Simulation summary

Q: What does r2SCAN with spin–orbit coupling give for Co6Si2B (space group P-62m)?
A: The magneto-crystalline anisotropy energy density K_MCA is 0.16 MJ/m³ and the MCA energy is 0.015 meV per magnetic atom.

Task: estimate the r2SCAN+rVV10 result for Cd3Te2S (space group P3m1).
Answer: rms vibrational amplitude of cadmium along a single axis at T = 0 K 0.049 Å, rms vibrational amplitude of tellurium along a single axis at T = 0 K 0.043 Å and rms vibrational amplitude of sulfur along a single axis at T = 0 K 0.055 Å

Q: What does r²SCAN give for NASICON-type TlTi₂(PO₄)₃ (at 300 K)?
A: The median mean free path (MFP) of heat-conducting phonons is 2.7 nm and the median phonon scattering time for heat-carrying modes is 1.1 ps.

Task: estimate the r2SCAN with spin–orbit coupling result for Sc₃Mn₃Ge₂Si (space group P-62m).
Answer: μ_orb of Sc (spins ∥ [1 0.47 0]) -0.003 μ_B, μ_orb of Mn (spins ∥ [1 0.47 0]) 0.016 μ_B and μ_orb of Mn (spins ∥ c) 0.011 μ_B